Ge2ON2 [P-1] by r²SCAN => density 6.18 g/cm³, energy above competing phases 162 meV/atom, cohesive energy 4.53 eV/atom
Sr2Y2O5 [P2_1/m, monoclinic] by r²SCAN => density 5.20 g/cm³, energy above competing phases 34 meV/atom, cohesive energy 6.34 eV/atom
Li2Ti2VN5 [Cm, monoclinic] by r²SCAN => density 4.17 g/cm³, energy above competing phases 41 meV/atom
HfRu2Se6 [Pnnm, orthorhombic] by r2SCAN+rVV10 => density 7.80 g/cm³, energy above competing phases 224 meV/atom, cohesive energy 4.69 eV/atom, states at Fermi level 0.40 per eV per atom
HgFeVO4 [F-43m, cubic] by r2SCAN+U => density 4.41 g/cm³, energy above competing phases 70 meV/atom
ScTaON2 [C2/m, monoclinic] by r²SCAN => density 7.17 g/cm³, cohesive energy 6.95 eV/atom
SrTa3O4 [I4/mcm, tetragonal] by r²SCAN => density 10.11 g/cm³, energy above competing phases 391 meV/atom, cohesive energy 6.81 eV/atom, states at Fermi level 0.31 per eV per atom
La2Sc3Ni5 [P21/m], no spin by r²SCAN => density 6.37 g/cm³, cohesive energy 4.70 eV/atom, states at Fermi level 0.687 per eV per atom
Cs5Li3Al6TiF30 [Cm, monoclinic] by r²SCAN => density 3.37 g/cm³, energy above competing phases 64 meV/atom, cohesive energy 4.92 eV/atom
LaTiSbS6 [P6_322, hexagonal] by r2SCAN+rVV10 => density 3.46 g/cm³, energy above competing phases 202 meV/atom, cohesive energy 4.50 eV/atom
ZrMnSi [Pnma, orthorhombic] by r²SCAN => density 5.94 g/cm³, energy above competing phases -78 meV/atom, cohesive energy 5.30 eV/atom, states at Fermi level 0.24 per eV per atom
Ba2Mn2OSe2F2 [I4/mmm] by r²SCAN => density 5.54 g/cm³, energy above competing phases -12 meV/atom, cohesive energy 4.82 eV/atom
BiAsS3 [P21] by r2SCAN+rVV10 => density 4.95 g/cm³, energy above competing phases 39 meV/atom, cohesive energy 3.24 eV/atom
Nb2MnH2 [P-3, trigonal] by r2SCAN+rVV10 => density 7.03 g/cm³, energy above competing phases 143 meV/atom, cohesive energy 4.43 eV/atom, states at Fermi level 0.33 per eV per atom
Cr4CoAl2B4 [Immm, orthorhombic] by r²SCAN => density 5.91 g/cm³, cohesive energy 5.04 eV/atom, states at Fermi level 0.339 per eV per atom
Nb2V4InSn [P4/mmm] by GGA-PBEsol => density 8.09 g/cm³, energy above competing phases 106 meV/atom, states at Fermi level 0.85 per eV per atom
Lu3MgZrN5 [Cm, monoclinic] by r²SCAN => density 9.36 g/cm³, energy above competing phases 22 meV/atom, cohesive energy 6.30 eV/atom
MnRu3Si6 [P-4c2, tetragonal] by r²SCAN => density 6.46 g/cm³, energy above competing phases 105 meV/atom, cohesive energy 5.46 eV/atom
SnW2Se6 [Pc] by r2SCAN+rVV10 => density 7.34 g/cm³, energy above competing phases 114 meV/atom, cohesive energy 4.50 eV/atom
Fe3H2 [P-31c, trigonal] by r²SCAN => density 7.10 g/cm³, energy above competing phases 73 meV/atom, cohesive energy 3.66 eV/atom, states at Fermi level 0.36 per eV per atom
AlGe2N3 [Pca2_1, orthorhombic] by r²SCAN => density 4.69 g/cm³, energy above competing phases 78 meV/atom, cohesive energy 4.85 eV/atom
AuGaZrO4 [P31m, trigonal] by r²SCAN => density 7.97 g/cm³, energy above competing phases 103 meV/atom, cohesive energy 5.59 eV/atom
SnNb2O7 [Pnna, orthorhombic] by r2SCAN+rVV10 => density 5.77 g/cm³, energy above competing phases 37 meV/atom, cohesive energy 6.30 eV/atom
PbTiO4 [P4/nbm, tetragonal] by r2SCAN+rVV10 => density 8.15 g/cm³, energy above competing phases 228 meV/atom, cohesive energy 5.21 eV/atom